Simulation summary

formula & case & functional & remark & result \\
\hline
dehydrated a-SiO$_{2}$ surface carrying free OH groups (1.4 per nm²) alongside strained, exposed Si atoms & reacted MgCp2 (split into C5H5Mg (on O) and C5H5 (on Si)), surface concentration Γ = 0.69 nm⁻² & r2SCAN on r2SCAN+rVV10 geometries & one small patch, and a learned potential made the glass; the surface is metastable, as it has a lower form; other products may be lower & change in the vacuum energy level from the adsorbate-free to the adsorbate-covered surface -0.44 eV \\
a-InGaZnO$_{4}$ obtained at a quenching rate of 270 K ps⁻¹ & O atom (bonded to 4 In; 2.29 Å from the defect) at interstitial H (charge -1; as a hydroxyl; nearest metals Zn at 2.2 Å, Zn at 2.3 Å, In at 2.5 Å, In at 2.6 Å and In at 2.7 Å) & HSE06 on r2SCAN geometries & such values missed their lab check; a learned potential made the glass; metals trap two of the electrons, and in HSE06 such forms are almost never as stable as charge +1; includes a lasting rearrangement of the glass & ¹⁷O quadrupolar coupling constant C_Q 2.25 MHz \\
a-In–Ga–Zn–O with cation ratio In:Ga:Zn = 1:4:1 & Ga atom (bonded to 5 O; 3.47 Å from the defect) at an O vacancy (charge 0; the missing O was bonded to 1 In and 2 Ga; nearest metals Ga at 1.6 Å, Ga at 1.7 Å, In at 2.0 Å, Ga at 3.0 Å and Ga at 3.3 Å) & r2SCAN meta-GGA & such values missed their lab check; a learned potential made the glass & C_Q(⁷¹Ga) -8.9 MHz; asymmetry parameter of the nuclear quadrupole interaction 0.54 \\
gaseous CH2=C=CH2⁺ & doublet, cation of: allene & ωB97X-D3(BJ) & - & d(C-H) 1.092 angstrom; bonded C–C distance 1.313 angstrom \\
V–O bond scission in VO(OH)$_{2}$-OVO(OH)$_{2}$, a molecular model of V$_{2}$O$_{5}$, via acidic hydrolysis with H$_{3}$O⁺ in water & microsolvated by 3 additional H2O, c(etchant) = 1 mol/L, bond hydrolysis & PBE0-D3(BJ)/SMD//B3LYP-D4 & this method missed its lab check; probably too high, as the hydronium must stay beside the bond; the metal has fewer neighbors than in many solids, so may react far more easily than its film; the metal may hold too few waters; ωB97M-V's barriers on metals are below measured ones; forms with a further bridge, which can be much lower, were left out & largest free energy barrier at 25 °C measured from the reactants or any preceding minimum 72.2 kJ/mol; lg(k/s⁻¹) per bond from Eyring theory at 25 °C and c(etchant) = 1 mol/L 0.1 \\
hydroxylated monoclinic HfO2(-111), with 2.3 terminal OH and 2.3 bridging OH per nm² & F atom (in F5W; bonded to W; F-W 1.84 Å) of the adsorbed product of the step O-H* + WF6 → O-WF5* + HF, coverage 0.76 per nm² & HSE06 ΔSCF on r2SCAN+rVV10 geometries & not checked against measurements; the product may have lower forms & F 1s binding energy shift relative to F bonded to W in gas-phase WF$_{6}$ -3.22 eV \\
one Si atom in Pd(100) (substitutional site, top surface layer) & - & r2SCAN+rVV10 on rescaled rev-vdW-DF2 geometries & the same calculation in rev-vdW-DF2 missed its lab check on pure metals & Si-for-Pd substitution energy vs. solid silicon and palladium -2.37 eV; segregation energy relative to the equivalent site 3.9 Å below the surface (negative if this site is favored) -0.32 eV \\
aqueous-phase ligand exchange [Sn(H$_{2}$O)$_{5}$]²⁺ + H$_{2}$PO$_{4}$⁻ → [Sn(H$_{2}$PO$_{4}$)(H$_{2}$O)$_{4}$]⁺ + H$_{2}$O & ligand, in any protonation state: phosphate & r2SCAN-D4/SMD//B3LYP-D4 with 12 explicit outer waters & the same calculation in ωB97M-V/SMD missed its lab check; the method's mean absolute error on like measurements is 1.9 log units & log K for binding at 25 °C -1.3 \\
isolated system of one neutral cobalt atom and one neutral hafnium atom & lowest-energy state found, zero impact parameter, as a function of c.m. collision energy & scalar-relativistic PBE0 & not checked against measurements & classical turning point at 300 eV 0.838 angstrom; classical turning point at 1000 eV 0.636 angstrom; classical turning point at 3000 eV 0.4626 angstrom \\
gas-phase dissociative ionization e⁻ + IrCp(N2) → IrCp⁺ + N2 + 2 e⁻ & - & r2SCAN-D4//ωB97X-D3(BJ) & not checked against measurements & thermochemical threshold E$_{th}$(0 K) 8.45 eV \\
CH$_{3}$CO(ads) → CH$_{2}$CO(ads) + H(ads) on Si-terminated IrSi(011) (axes b < a < c) & - & harmonic transition-state theory on r2SCAN+rVV10//rev-vdW-DF2 & the same calculation in rev-vdW-DF2 missed its lab check on barriers & log10(k$_{1}$/s⁻¹), forward step, T = 200 °C 2.8; log10(k$_{1}$/s⁻¹), forward step, T = 300 °C 4.5; log10(k$_{1}$/s⁻¹), forward step, T = 400 °C 5.7; 300 °C reverse rate constant per site at unit coverages, log10(k/s⁻¹) 5.3 \\
aqueous Si–O hydrolysis (cluster: Si(OH)$_{2}$F-OSiH$_{3}$, model for: SiO$_{2}$, reagent: H2O, assisting species: NH$_{3}$) & with 3 extra explicit water molecules and 1 M etchant, via an associative route & ωB97M-V/SMD//B3LYP-D4 & this method missed its lab check & ΔE$_{elec}$ of the reactant complex vs. separated reactants -63.8 kJ/mol; electronic energy of TS1 (Si–O bond formation and H transfer) relative to the separated reactants -28.8 kJ/mol; electronic energy of the intermediate (IM, adduct) relative to the separated-reactant asymptote -74.7 kJ/mol; relative electronic energy of TS2 (Si-O scission, separated reactants as zero) -31.8 kJ/mol; product complex (PC) electronic energy relative to infinitely separated reactants -55.9 kJ/mol \\